## AlAs (F-43m), recoiling Al atom, bonded to 4 As, 144-atom cell at 0 K, kicked about 3° off [111], 3° from pointing at a bonded neighbour, on a line that passes 0.1 Å from the As atom 2.5 Å ahead, one trajectory after a recoil of 24.8 eV
r²SCAN molecular dynamics results
kinetic energy of the primary knock-on atom at 409.22 fs: 0.07 eV
kinetic energy of the primary knock-on atom at 608.88 fs: 0.04 eV

## tungsten(IV) sulfide, S knock-on, 2H polytype (3 W neighbours), 150-atom box at 0 K on the r2SCAN+rVV10 lattice, knock-on velocity parallel to [-1 0.04 0.96 0.42], 4° from head-on at a bonded neighbour, clearing the W atom 2.4 Å ahead by 0.2 Å, single 17.2 eV knock-on run
r²SCAN molecular dynamics results
kinetic energy of the primary knock-on atom at 445.55 fs: 0.15 eV
kinetic energy of the primary knock-on atom at 663.19 fs: 0.10 eV
kinetic energy of the primary knock-on atom at 992.3 fs: 0.01 eV

## moly disulfide, S knock-on, 2H form, one trajectory with 15.7 eV transferred to an atom bound to 3 molybdenum atoms, supercell of 150 atoms at 0 K on the r2SCAN+rVV10 lattice, initial momentum approx. 3° off [10-10] and 65° off the direction toward a bonded neighbour, its line passing 1.4 Å from the Mo site 3.7 Å further on
r²SCAN molecular dynamics results
kinetic energy of the primary knock-on atom at 3.48 fs: 15.10 eV
kinetic energy of the primary knock-on atom at 5.86 fs: 14.16 eV
kinetic energy of the primary knock-on atom at 8.33 fs: 12.95 eV
kinetic energy of the primary knock-on atom at 12.26 fs: 10.87 eV
kinetic energy of the primary knock-on atom at 18.13 fs: 8.18 eV
kinetic energy of the primary knock-on atom at 26.92 fs: 4.85 eV

## aluminium trifluoride, F knock-on, α-AlF₃, recoil atom with 2 Al neighbours, 176 atoms, 0 K, launched along [-0.74 -0.26 1 0.58] at 97° to the nearest bonded neighbour, passing 0.1 Å from the F atom 2.9 Å along the track, one 24.8 eV trajectory
r²SCAN molecular dynamics results
kinetic energy of the primary knock-on atom at 339.97 fs: 0.06 eV